Simulation summary

InGaZnO4 (amorphous), O atom (bonded to 1 In, 1 Ga and 2 Zn; 2.87 Å from the defect) at an O vacancy (charge +2; the missing O was bonded to 1 In, 1 Ga and 2 Zn; nearest metals Zn at 2.2 Å, Zn at 2.4 Å, In at 2.4 Å, Ga at 3.0 Å and In at 3.6 Å) | r2SCAN (remark: such values missed their lab check; a learned potential made the glass; includes a lasting rearrangement of the glass) | C_Q (e²qQ/h) of ¹⁷O 2.59 MHz | quadrupole asymmetry parameter η 0.71